When K2CrOF5 (space group Cmcm, orthorhombic) is calculated with r²SCAN+U, the rms vibrational amplitude of K in the a direction at 298 K is 0.159 Å, the rms displacement of K along the b axis at 298 K is 0.158 Å, the square root of the c-axis mean-square displacement (MSD) of K at 298 K is 0.150 Å, the rms vibrational amplitude of Cr in the a direction at 298 K is 0.135 Å, the rms displacement of Cr along the b axis at 298 K is 0.133 Å and the square root of the c-axis mean-square displacement (MSD) of Cr at 298 K is 0.125 Å.

When Y5ScN6 (space group C2/m) is calculated with r²SCAN, the rms vibrational amplitude of Y in the a direction at 298 K is 0.058 Å, the rms displacement of Y along the b axis at 298 K is 0.058 Å, the square root of the c-axis mean-square displacement (MSD) of Y at 298 K is 0.058 Å, the rms vibrational amplitude of Sc in the a direction at 298 K is 0.074 Å, the rms displacement of Sc along the b axis at 298 K is 0.075 Å and the square root of the c-axis mean-square displacement (MSD) of Sc at 298 K is 0.074 Å.

When PtSO4 (space group P42/m, tetragonal) is calculated with r²SCAN, the square root of the c-axis mean-square displacement (MSD) of Pt at 298 K is 0.070 Å, the root-mean-square displacement of platinum perpendicular to the c axis at 298 K is 0.090 Å, the square root of the c-axis mean-square displacement (MSD) of S at 298 K is 0.067 Å, the root-mean-square displacement of sulfur perpendicular to the c axis at 298 K is 0.092 Å, the square root of the c-axis mean-square displacement (MSD) of O at 298 K is 0.093 Å and the root-mean-square displacement of oxygen perpendicular to the c axis at 298 K is 0.108 Å.

When CsNa2Be6(BO3)5 (space group C2, monoclinic) is calculated with r²SCAN, the rms vibrational amplitude of Cs in the a direction at 298 K is 0.135 Å, the rms displacement of Cs along the b axis at 298 K is 0.151 Å, the square root of the c-axis mean-square displacement (MSD) of Cs at 298 K is 0.217 Å, the rms vibrational amplitude of Na in the a direction at 298 K is 0.125 Å, the rms displacement of Na along the b axis at 298 K is 0.126 Å and the square root of the c-axis mean-square displacement (MSD) of Na at 298 K is 0.114 Å.